First-principles data

[r²SCAN] Zr6CuAl intermetallic (space group I4/mmm): resistivity–mean free path product along the worst axis = 26.9 ×10⁻¹⁶ Ω m²
[HSE] GdCrPoO6 (space group P-31c): calculated energy band gap = 1.94 eV
[r²SCAN+rVV10 shifted to the HSE06 gap] lithium barium technetium chloride Li2BaTcCl8 (space group P-1): photon energy at which the direct absorption coefficient reaches 1 μm⁻¹ = 3.03 eV, calculated absorption edge offset above E_g = 0.04 eV, photon energy at which the direct absorption coefficient reaches 10 μm⁻¹ = 3.88 eV, α at 589 nm (direct transitions only) = 0.00 per μm, ideal solar cell efficiency for a 0.5 μm thick absorber with direct absorption only = 4.0 %
[r²SCAN] KNa2RhH6 (space group P-3m1): calculated smallest valence-to-conduction band separation at the same k-point = 3.22 eV
[r²SCAN] TaFe2Zn intermetallic (space group Fm-3m): NN Fe–Zn separation = 2.59 Å, NN Ta–Fe separation = 2.59 Å
[r²SCAN] SrAg2InAl intermetallic (space group Imm2): bare intraband plasma frequency ħω_p = 5.22 eV, smallest eigenvalue of the unscreened plasma frequency tensor = 4.84 eV, position of the lowest plasmon resonance = 10.74 eV, −ε′/ε″ (633 nm) = 0.64, solar absorptance at zero transmittance = 33 %, T_vis of a 10 nm film = 26 %
[r²SCAN+rVV10] rubidium thallium strontium iodide RbTlSr2I6 (space group R3): calculated smallest valence-to-conduction band separation at the same k-point = 4.15 eV, calculated fundamental gap including spin–orbit effects = 3.61 eV
[r²SCAN shifted to the HSE06 gap] barium strontium indium oxide BaSr2In2O6 (space group I4/mmm): static refractive index n(0) = 1.94, electronic part of the relative permittivity (ε_el) = 3.76, refractive index at 589 nm = 2.01, zero-frequency electronic birefringence Δn(0) = 0.028, birefringence at 589 nm = 0.043, photon energy at which the direct absorption coefficient reaches 1 μm⁻¹ = 2.89 eV
[r²SCAN+rVV10] PHSF2 (space group P21/c): elastic stiffness constant C46 = -1.1 GPa
[r²SCAN] Mn(O2)2 (space group P2/m): elastic stiffness constant C46 = 3.6 GPa
[r²SCAN+rVV10] cesium ruthenium bromide Cs2RuBr6 (space group Fm-3m): principal EFG component V_zz at the Cs site = -1.26 ×10²¹ V/m², Cs-site field-gradient asymmetry parameter = 0.54, abs(C_Q) for Cs = 0.104 MHz, maximum cesium nuclear quadrupole resonance (NQR) frequency = 0.022 MHz, principal EFG component V_zz at the Ru site = 20.6 ×10²¹ V/m², Ru-site field-gradient asymmetry parameter = 0.01
[r²SCAN+rVV10] ZnSb2O3Br2 (space group P-1): V/N = 21.1 A^3/atom
[r²SCAN] Ni3Cu intermetallic (space group Imm2): plasma energy ħω_p = 5.98 eV, rms electron group velocity at E_F = 4.39 ×10⁵ m/s, λ × ρ_0 = 7.68 ×10⁻¹⁶ Ω m², ω_p,min = 5.50 eV, ħω_p (max) = 6.56 eV, best-axis ρλ = 5.93 ×10⁻¹⁶ Ω m²
[r²SCAN] CaScAu2Ga2 (space group P-3m1): elastic stiffness constant C11 = 193 GPa, elastic stiffness constant C12 = 76.2 GPa, elastic stiffness constant C13 = 33.1 GPa, elastic stiffness constant C33 = 94.1 GPa, elastic stiffness constant C44 = 31.3 GPa, elastic stiffness constant C14 = 5.0 GPa
[r²SCAN] CsGeF5 (space group Imma): electron effective mass = 0.70 m_e
[r²SCAN] Ti2PdSn (space group I4/mmm): resistivity–mean free path product along the worst axis = 22.5 ×10⁻¹⁶ Ω m², transport spin polarization P_t = -22 %
[r²SCAN] Y3Pt12Ga intermetallic (space group P4/mmm): resistivity–mean free path product along the worst axis = 29.0 ×10⁻¹⁶ Ω m²
[r²SCAN] Pt4CuZnAl2 intermetallic (space group R-3m): Im ε_inter at ħω = 3 eV = 8.5, Im ε_inter at ħω = 5 eV = 6.0
[r²SCAN] ScNiSn3 intermetallic (space group Cmmm): average atomic basin volume of scandium from Bader analysis = 14.2 Å3, average atomic basin volume of nickel from Bader analysis = 16.5 Å3, average atomic basin volume of tin from Bader analysis = 26.7 Å3
[r²SCAN] TiTaAu intermetallic (space group P4/nmm): principal EFG component V_zz at the Ti site = 0.03 ×10²¹ V/m², principal EFG component V_zz at the Ta site = 15.2 ×10²¹ V/m², Ta-site field-gradient asymmetry parameter = 0.00, abs(C_Q) for Ta = 1169 MHz, maximum tantalum nuclear quadrupole resonance (NQR) frequency = 250 MHz
[r²SCAN] LaZn2Al5 (space group Immm): resistivity–mean free path product along the worst axis = 13.4 ×10⁻¹⁶ Ω m²
[r²SCAN] lithium palladium antimonide Li3Pd4Sb (space group I4/mmm): total DOS at the Fermi energy calculated with SOC = 0.28 per eV per atom
[r²SCAN] Fe2Al intermetallic (space group Cmcm): Im ε_inter at ħω = 3 eV = 11, Im ε_inter at ħω = 5 eV = 6.6
[r²SCAN] Ti4SnSb2 (space group I-42d): density of electronic states at ε_F = 0.46 per eV per atom